First-principles data

## triclinic ZrHf7O16 in P1, Cr_Hf, Wyckoff site 1a, (x, y, z) = (0.53, 0.03, 0.56), atomic chemical potentials minimizing the defect formation energy
r2SCAN with HSE06 band edges results
defect formation energy at the valence band maximum (q = -4): 19.47 eV

## Tm3U2O10 in C2/m
r2SCAN+U shifted to the HSE06 gap results
remark: 4f levels left out
α_direct at λ = 589 nm: 34 per μm

## tetragonal Sn3AgPd4Sr2 in P-4m2
r2SCAN results
Pugh's ductility index (B/G): 7.08

## FeICl5 in C2/c
r2SCAN+U+rVV10 shifted to the HSE06 gap results
α_direct at λ = 589 nm: 21 per μm

## rhombohedral SrMg3C4O12 in R32, 600 K
r2SCAN results
κL ∥ a (within one 100 nm grain): 2.2 W/(m K)
lattice thermal conductivity along the b axis within a single 100 nm grain: 2.2 W/(m K)
lattice thermal conductivity along the c axis within a single 100 nm grain: 1.9 W/(m K)

## monoclinic Sc5YN6 in C2/m, Cr_Sc, Wyck. 4h, x/a = 0, y/b = 0.17, z/c = 0.5, allowed chemical potentials that minimize the defect's E_f
r2SCAN with HSE06 band edges results
defect formation energy at the valence band maximum (q = +3): 0.01 eV
defect formation energy at the valence band maximum (q = +2): 0.08 eV

## orthorhombic Ta2ScS4 in Imm2
r2SCAN results
occupation n_3d per Sc atom: 1.9
VBM-referenced center of mass of the occupied Sc 3d partial DOS: -3.22 eV
occupation n_5d per Ta atom: 4.0
occupation n_3p per S atom: 4.5
VBM-referenced center of mass of the occupied S 3p partial DOS: -5.19 eV

## monoclinic CuIrNi4 in C2/m
r2SCAN results
Ir-site Vzz: -1.83 ×10²¹ V/m²
asymmetry parameter η of the Ir EFG tensor: 0.67
unsigned quadrupole coupling constant (QCC) of Ir: 36.2 MHz
highest nuclear quadrupole resonance frequency of iridium: 19.4 MHz
asymmetry parameter η of the Cu EFG tensor: 0.06

## trigonal MnAgSe2 in P3m1
r2SCAN + spin-orbit coupling results
anisotropy constant K: -0.15 MJ/m³
MAE: -0.080 meV per magnetic atom

## InAlN (In content 37.5%)/InGaN (In content 18.75%) interface grown on In0.1875Ga0.8125N(10−10)
HSE06 + spin-orbit coupling results
remark: the electron barrier from the first layer into the second missed its lab check
conduction band lineup (In0.1875Ga0.8125N measured from In0.375Al0.625N): -0.131 eV

## monoclinic RuPdCl6 in C2/m
r2SCAN + spin-orbit coupling results
orbital moment of Ru with magnetisation in the [−0.02 −0.01 1] direction: 0.069 μB
orbital moment of Pd with magnetisation in the [0 1 0.01] direction: 0.004 μB
orbital moment of Ru with magnetisation in the [0 1 0.01] direction: 0.058 μB

## monoclinic InBa3Si in C2/m
r2SCAN results
In-site Vzz: 12.4 ×10²¹ V/m²
asymmetry parameter η of the In EFG tensor: 0.61
unsigned quadrupole coupling constant (QCC) of In: 231 MHz
highest nuclear quadrupole resonance frequency of indium: 37.3 MHz
Si-site Vzz: -4.52 ×10²¹ V/m²
asymmetry parameter η of the Si EFG tensor: 0.57

## orthorhombic TiLiCs2Sb2 in Ibam
r2SCAN+rVV10 shifted to the HSE06 gap results
α_direct at λ = 589 nm: 9.1 per μm

## α-Li2O(111)/rhombohedral Bi2GeTe4(0001) heterojunction
r2SCAN+rVV10 with HSE06 band edges results
remark: this method missed its lab check
conduction band lineup (Li2O measured from Bi2GeTe4): 6.08 eV

## hexagonal BiTi in P63/mmc
r2SCAN results
remark: The state that began with all its spins parallel has lost its moments, and lies 12 meV per spin above this order in r2SCAN, which is far less than parallel spins do in the model. So its spins don't follow the model, and none of these values can be relied on
critical temperature for antiferromagnetic order: 91 K

## Li2Ag2TiS4 in I-42m
r2SCAN results
per-axis rms displacement of Li atoms from equilibrium at 0 K: 0.101 Å
per-axis rms displacement of Ag atoms from equilibrium at 0 K: 0.054 Å
per-axis rms displacement of Ti atoms from equilibrium at 0 K: 0.043 Å
per-axis rms displacement of S atoms from equilibrium at 0 K: 0.056 Å

## monoclinic TaTlOBr2Cl2 in C2, neutral V_Ta, Ta-rich regime
r2SCAN+rVV10 results
unrelaxed defect formation energy: 15.62 eV

## orthorhombic Au5V in Cmmm
r2SCAN + spin-orbit coupling results
anisotropy constant K: 0.0027 MJ/m³
MAE: 0.0017 meV per magnetic atom

## Sr8Au2P in P-1
r2SCAN results
Drude plasma frequency: 1.43 eV
RMS Fermi velocity: 2.53 ×10⁵ m/s
figure of merit ρ0λ: 65.4 ×10⁻¹⁶ Ω m²
ħω_p,min: 0.96 eV
highest plasma frequency ωp in any direction: 1.80 eV
resistivity × MFP along the best axis: 44.5 ×10⁻¹⁶ Ω m²

## SrNb2O6 in P21/c, interstitial Nb
r2SCAN with HSE06 band edges results
remark: further charges may be stable
transition level (5+/3+) above Ev: 3.43 eV
transition level (5+/3+) below Ec: 1.10 eV
triple donor level (3+/2+) above Ev: 3.68 eV
triple donor level (3+/2+) below Ec: 0.85 eV
double donor level (2+/+) above Ev: 3.84 eV
double donor level (2+/+) below Ec: 0.69 eV

## sillenite-type Bi12SiO20(110)/orthorhombic ScAlN2(110) [wurtzite (10-10)] heterojunction
r2SCAN+rVV10 with HSE06 band edges results
conduction band lineup (Bi12SiO20 measured from ScAlN2): -1.64 eV

## monoclinic Ba6TeSe3S2 in C2/m
r2SCAN + spin-orbit coupling results
intrinsic Seebeck coefficient along the direction of highest electrical conductivity at 900 K: -260 μV/K

## Sc4CN in C2/m
r2SCAN results
DOS at EF: 0.47 per eV per atom

## orthorhombic PtRhMo in Imm2
r2SCAN results
asymmetry parameter η of the Mo EFG tensor: 0.06

## rhombohedral Ag3NSeO3 in R3c
r2SCAN results
per-axis rms displacement of Ag atoms from equilibrium at 0 K: 0.051 Å
per-axis rms displacement of N atoms from equilibrium at 0 K: 0.060 Å
per-axis rms displacement of Se atoms from equilibrium at 0 K: 0.039 Å
per-axis rms displacement of O atoms from equilibrium at 0 K: 0.067 Å

## orthorhombic Zn5AuBa2 in Cmcm, 197Au Mössbauer resonance
r2SCAN results
QS(Au): 3.48 mm/s
Au-site Vzz: 31.3 ×10²¹ V/m²
asymmetry parameter η of the Au EFG tensor: 0.56

## orthorhombic Sr3TeS2 in Immm, Gd_Sr, 4i site, fractional coordinates 0, 0, 0.32, growth regime where this defect forms most readily
r2SCAN+rVV10 with HSE06 band edges results
remark: further charges may be stable
defect formation energy at the valence band maximum (q = +1): -1.72 eV
defect formation energy at the valence band maximum (q = 0): 0.86 eV

## tetragonal ZnAu2Hf in P4/mmm, 197Au Mössbauer resonance
r2SCAN results
QS(Au): -0.90 mm/s
Au-site Vzz: -8.45 ×10²¹ V/m²
asymmetry parameter η of the Au EFG tensor: 0.00

## monoclinic Y4CTe2 in C2/m
r2SCAN+rVV10 results
calculated band-gap energy: 0.00 eV

## orthorhombic InPt2Ge in Pmmn
r2SCAN results
Pt-site Vzz: -25.8 ×10²¹ V/m²
asymmetry parameter η of the Pt EFG tensor: 0.02

## orthorhombic HgCs2Se2 in Pbam
r2SCAN+rVV10 results
Hg-site Vzz: -72.4 ×10²¹ V/m²
asymmetry parameter η of the Hg EFG tensor: 0.02

## monoclinic hafnium dioxide in P21/c, Ba_Hf–C_O complex
r2SCAN results
remark: Ba_Hf–C_O(-1) is lower with its parts further apart
E_bind for (Ba_Hf-C_O)^- formed from Ba_Hf^2- + C_O^+ (positive = bound): 1.98 eV